transition-state theory on r2SCAN+rVV10 gives the reaction RuCp2 → C10H9Ru* + H* (by C-H scission; RuCp2 = bis(cyclopentadienyl)ruthenium) at a full inhibitor layer of aniline (bound by aniline → C6H6N* + ½ H2; 5.4 per nm²), less one molecule per cell, on bare Cu(111) (1.48 nm² cell, gas at 10 Pa) (remark: not checked against measurements; a higher saddle may lie on the way; assumes that the H is carried off; with estimated vibrations) a log10(r_net / s⁻¹) per site at 150 °C, competing reactions neglected of -31.8, a log10(r_net / s⁻¹) per site at 250 °C, competing reactions neglected of -25.7 and a log10(r_net / s⁻¹) per site at 350 °C, competing reactions neglected of -21.5.

transition-state theory on r2SCAN+rVV10 predicts that the reaction [C4H9S]* + MoO2Cl2 → Cl* + [C4H9S]MoO2Cl at a full inhibitor layer of butanethiol (bound by BuSH → C4H9S* + H*; 0.7 per nm²) on dried amorphous SiO2 with 1.4 × 10¹⁴ free OH/cm² and strained, exposed surface Si (1.45 nm² cell, gas at 10 Pa) (remark: not checked against measurements; one patch of a glass that a learned potential made; the slab has a lower form; with estimated vibrations) has a log10(r_net / s⁻¹) per site at 250 °C, competing reactions neglected of -4.6, a log10(r_net / s⁻¹) per site at 400 °C, competing reactions neglected of -3.8 and a log10(r_net / s⁻¹) per site at 550 °C, competing reactions neglected of -3.2.